{"compound": "Mg2In2SeS4", "space_group": "P-3m1, no. 164", "method": "r2SCAN+rVV10", "in-plane (ab) hole effective mass [mₑ]": 1.1}
{"compound": "Th6As2P3S", "space_group": "C2/m", "method": "r2SCAN+rVV10", "imaginary part of the interband dielectric function at 0.5 eV": 70, "imaginary part of the interband dielectric function at 0.75 eV": 29, "imaginary part of the interband dielectric function at 1 eV": 12, "imaginary part of the interband dielectric function at 1.25 eV": 6.2, "imaginary part of the interband dielectric function at 1.5 eV": 4.4, "imaginary part of the interband dielectric function at 2 eV": 3.5}
{"compound": "YMgGa", "space_group": "P-62m", "method": "DFT (r2SCAN)", "elastic stiffness constant C11 [GPa]": 125, "elastic stiffness constant C12 [GPa]": 26.8, "elastic stiffness constant C13 [GPa]": 39.1, "elastic stiffness constant C33 [GPa]": 120, "elastic stiffness constant C44 [GPa]": 68.1}
{"compound": "Na2MgSiO4", "space_group": "Pc, no. 7", "method": "hybrid DFT (HSE06)", "calculated electronic band gap [eV]": 5.64}
{"compound": "La3Co7C2", "space_group": "R-3m, no. 166", "method": "DFT (r2SCAN)", "density of electronic states at εF [per eV per atom]": 0.35}
{"compound": "K3BiP2S8", "space_group": "P212121, no. 19", "method": "r2SCAN+rVV10", "n(K 3p) per atom summed over filled states": 6.0, "VBM-referenced center of mass of the occupied K 3p partial DOS [eV]": -13.07, "n(Bi 6s) per atom summed over filled states": 2.0, "VBM-referenced center of mass of the occupied Bi 6s partial DOS [eV]": -10.08, "n(Bi 6p) per atom summed over filled states": 2.1, "n(P 3p) per atom summed over filled states": 2.8}
{"compound": "Ca3Al2Ge2", "space_group": "Immm, no. 71", "method": "DFT (r2SCAN)", "elastic stiffness constant C44 [GPa]": 28.2, "elastic stiffness constant C55 [GPa]": 39.4, "elastic stiffness constant C66 [GPa]": 36.7}
{"compound": "TiP3O9", "space_group": "Cc, no. 9", "method": "r2SCAN+U", "elastic stiffness constant C44 [GPa]": 42.6, "elastic stiffness constant C55 [GPa]": 44.4, "elastic stiffness constant C66 [GPa]": 48.3, "elastic stiffness constant C15 [GPa]": -19.7, "elastic stiffness constant C25 [GPa]": 3.3, "elastic stiffness constant C35 [GPa]": 5.8}
{"compound": "CaMgSi2O6", "space_group": "C2/c, no. 15", "method": "r2SCAN shifted to the HSE06 gap", "direct absorption edge (α = 1 μm⁻¹) [eV]": 6.98, "calculated excess of the optical onset over the energy gap [eV]": 0.47, "direct absorption edge (α = 10 μm⁻¹) [eV]": 8.16, "absorption coefficient at 589 nm from direct transitions [per μm]": 0.00, "ideal PCE at 0.5 μm absorber thickness (direct transitions only) [%]": 0.0}
{"compound": "C12H8Cl2N2", "space_group": "P21/c, no. 14", "method": "r2SCAN with spin–orbit coupling", "VB spin splitting [meV]": 0.00, "linear-in-k valence-band spin-splitting parameter [eV Å]": 0.00, "magnitude of the conduction-band spin splitting [meV]": 0.00, "spin-splitting coefficient αCB [eV Å]": 0.00}
{"compound": "NiAu3Bi8", "space_group": "R-3, no. 148", "method": "r2SCAN+rVV10", "mean Bader charge on nickel atoms [e]": -0.28, "mean Bader charge on gold atoms [e]": -0.69, "mean Bader charge on bismuth atoms [e]": 0.29}
{"compound": "KBiHgF6", "space_group": "P-31c, no. 163", "method": "hybrid DFT (HSE06)", "calculated electronic band gap [eV]": 4.99}
{"compound": "Sc6AgAl5", "space_group": "Cmmm, no. 65", "method": "DFT (r2SCAN)", "ħω_p [eV]": 2.96, "RMS Fermi velocity [×10⁵ m/s]": 3.51, "resistivity–mean free path product (ρλ) [×10⁻¹⁶ Ω m²]": 21.0, "smallest intraband plasma frequency [eV]": 2.80, "maximum Drude plasma frequency [eV]": 3.13, "figure of merit ρλ along the optimal transport axis [×10⁻¹⁶ Ω m²]": 18.7}
{"compound": "LiBaBS3", "space_group": "P21/c, no. 14", "method": "DFT (r2SCAN)", "CBM effective mass [mₑ]": 0.80}
{"compound": "Pd5B", "space_group": "Cm, no. 8", "method": "DFT (r2SCAN)", "volume per atom [Å³/atom]": 13.7}
{"compound": "AcAuGa6", "space_group": "P4/mmm, no. 123", "method": "DFT (r2SCAN)", "maximum ρλ over the transport axes [×10⁻¹⁶ Ω m²]": 37.5}
{"compound": "Li2Si", "space_group": "R-3m, no. 166", "method": "DFT (r2SCAN)", "formation energy [eV/atom]": -0.23}
{"compound": "LiTbW2O8", "space_group": "P2/c, no. 13", "method": "DFT (r2SCAN)", "dNN(W–O) [Å]": 1.77, "dNN(Li–O) [Å]": 2.07, "dNN(Tb–O) [Å]": 2.23}
{"compound": "Sm5As2O10Cl", "space_group": "C2/m, no. 12", "method": "r2SCAN shifted to the HSE06 gap", "long-wavelength limit of the optical refractive index n∞": 2.00, "ε∞": 3.98, "index of refraction at 589 nm": 2.04, "optical birefringence (λ → ∞)": 0.076, "optical anisotropy Δn (589 nm)": 0.082, "reciprocal dispersive power": 34}
{"compound": "KZnCrF6", "space_group": "P-31c", "method": "r2SCAN+U", "Curie–Weiss temperature [K]": -0.67}
{"compound": "Zr5TiIr6", "space_group": "C2/m, no. 12", "method": "DFT (r2SCAN)", "formation energy [eV/atom]": -0.98}
{"compound": "C19H16N2O2", "space_group": "P-1", "method": "r2SCAN+rVV10 shifted to the HSE06 gap", "n (λ = 589 nm, E at 44° to a)": 1.60, "refractive index n for 589 nm light polarised at 46° to the c axis": 1.88, "real part of the refractive index at 589 nm with the electric field 34° off the b axis": 2.15}
{"compound": "Mg2PSe", "space_group": "Cmmm", "method": "DFT (r2SCAN)", "Pugh's ductility index (B/G)": 1.85, "longitudinal speed of sound [km s⁻¹]": 5.72, "shear wave velocity [km s⁻¹]": 3.21, "average elastic wave velocity vm [km s⁻¹]": 3.57, "Debye temperature TD [K]": 384, "minimum lattice thermal conductivity [W/(m K)]": 0.88}
{"compound": "Fe4Ni15Zn", "space_group": "P4/mmm, no. 123", "method": "DFT (r2SCAN)", "Zn local moment [μB]": -0.05}